Computed values

crystal; symmetry; method; average volume per atom [A^3/atom]
Ba4CaLaFe6O16; P1; r²SCAN+U; 13.8